DFT results

| formula | system | theory | Cr–Cl distance (bond broken in the reaction) [Å] | Cr-Cl MBO (bond broken on reaction) | Si-Cl bond distance (bond that forms during the reaction) [Å] | Si-Cl Mayer bond order (bond formed by the reaction) |
|---|---|---|---|---|---|---|
| product complex in the CrO2Cl + SiH3Cl abstraction channel of the gas-phase CrO2Cl2 + SiH3 reaction | doublet spin state | ωB97X-D3(BJ) | 2.36 | 0.48 | 2.13 | 0.85 |